Calculated properties

Compound & Symmetry & experiment & Theory & Result \\
\hline
MnThN$_{2}$ & P3$_{1}$21, No. 152 & - & r²SCAN & atomic volume 14 Å³/atom \\
spherocobaltite (cobaltous carbonate) & - & saturation magnetisation = 0.0603 T (in the basal plane, spontaneous weak ferromagnetic moment of canted antiferromagnet, not sublattice saturation) & GGA-PBE & max. atomic moment 2.49 μ_B; magnetization 0.00 T; lowest energy among non-FM spin configurations, referenced to FM -22 meV per magnetic atom \\
RbCrCl$_{3}$ & Cc, No. 9 & - & r²SCAN+U & E$_{f}$ -1.7 eV per atom \\
LaPdSb & F$\bar{4}$3m, No. 216 & - & HSE & calculated band-gap energy 0.6 eV \\
AgSe$_{2}$O$_{5}$ & I$\bar{4}$, No. 82 & - & PBE+D3 & density 3.73 g/cm3; DOS at the Fermi level 0.49 per eV per atom \\
TlSc$_{5}$S$_{8}$ & C2/m, No. 12 & - & HSE & calculated band-gap energy 2.4 eV \\
LaThPSe$_{3}$ & Pc, No. 7 & - & r²SCAN+rVV10 & magnetization M 0.0 μB per atom \\
MgV(OH)6 & R3 & - & r²SCAN+U+rVV10 & E$_{f}$ -1.6 eV per atom \\
chromous oxide & P4$_{2}$/mmc, No. 131 & - & HSE & max. atomic moment 2.89 μ_B; magnetization 0.00 T; lowest energy among non-FM spin configurations, referenced to FM -309 meV per magnetic atom \\
BaHfS3 & Pnma & - & HSE & calculated smallest valence-to-conduction band separation at the same k-point 2.04 eV \\
CaNiAs & P$\bar{6}$m2, No. 187 & - & r²SCAN & magnetization M 0.0 μB per atom \\
Co3AlS8 & R-3 & - & r²SCAN & density 4.26 g/cm3; cohesive energy per atom 3.97 eV per atom; DOS at the Fermi level 0.33 per eV per atom \\
strontium hafnium niobium oxide Sr2HfNbO6 & P2_1/c & - & r²SCAN & E$_{f}$ -3.3 eV per atom \\
LaNi$_{2}$Sn$_{2}$ & P4/nmm, No. 129 & - & r²SCAN & density 8.08 g/cm3; energy relative to competing phases -14 meV per atom; cohesive energy per atom 4.53 eV per atom; DOS at the Fermi level 0.63 per eV per atom \\
OH$_{2}$BrCl$_{3}$ & Cm, No. 8 & - & r²SCAN & calculated smallest valence-to-conduction band separation at the same k-point 2.57 eV \\
IrPTe & P2$_{1}$3, No. 198 & - & r²SCAN+D4 & E$_{f}$ -0.6 eV per atom \\
EuBeSi & I41md & - & r²SCAN & magnetization M 2.4 μB per atom \\
NaTcAs & P4/nmm, No. 129 & - & r²SCAN & atomic volume 19 Å³/atom \\
PbLuO$_{2}$F & Pnma, No. 62 & - & r²SCAN+rVV10 & density 8.88 g/cm3; energy relative to competing phases 29 meV per atom; cohesive energy per atom 5.85 eV per atom \\
NaLiSrFeN$_{2}$ & P$\bar{4}$n2, No. 118 & - & r²SCAN & max. atomic moment 1.92 μ_B; magnetization 0.00 T; unsigned degree of spin polarisation at E$_{F}$ 0.0 %; lowest energy among non-FM spin configurations, referenced to FM -13.5 meV per magnetic atom \\
Li$_{2}$V(PO$_{4}$)F$_{2}$ & P1, No. 1 & - & r²SCAN+U & density 3.39 g/cm3; energy relative to competing phases 35 meV per atom \\
L12 FePd$_{3}$ & - & - & r²SCAN & ferromagnetic stabilization energy at fixed geometry 86.4 meV per magnetic atom; Δ(E$_{AFM}$ − E$_{FM}$) per +1% volumetric strain -0.17 meV per magnetic atom; volume change on going from antiparallel to parallel spin order -0.03 %; ferromagnetic moment size normalised to that in the antiparallel configuration 1.23 \\
AgMg$_{2}$AlS$_{4}$ & Pmn2$_{1}$, No. 31 & - & r²SCAN+rVV10 & magnetization M 0.0 μB per atom \\
Dy$_{2}$PtAu$_{3}$In$_{2}$ & R3m, No. 160 & - & GGA-PBE & atomic volume 21 Å³/atom \\
Ag$_{2}$HgSiS$_{4}$ & I$\bar{4}$2m, No. 121 & - & r²SCAN & atomic volume 22 Å³/atom \\
lithium digermanate & Ccc2, No. 37 & - & HSE & calculated smallest valence-to-conduction band separation at the same k-point 5.50 eV \\
Cs$_{4}$Cl$_{5}$ & Cmmm, No. 65 & - & GGA-PBE & E$_{f}$ -1.8 eV per atom \\
Cs$_{2}$WSe$_{4}$ & I4$_{1}$/a, No. 88 & - & r²SCAN & atomic volume 57 Å³/atom \\
wurtzite magnesium monosulfide & - & - & G0W0 from r²SCAN & smallest vertical quasi-particle gap at the G₀W₀ level with an r²SCAN reference 5.60 eV; E$_{g}$,dir − E$_{g}$ (G0W0 on r2SCAN) 0.00 eV \\
U$_{2}$BC & C2/m, No. 12 & - & GGA-PBE & E$_{f}$ -0.2 eV per atom \\
Rb3BaI5 & P63/mmc & - & r²SCAN & magnetization M 0.0 μB per atom \\
tricalcium tellurate & R3, No. 146 & - & r²SCAN & density 4.27 g/cm3; energy relative to competing phases 32 meV per atom; cohesive energy per atom 5.14 eV per atom \\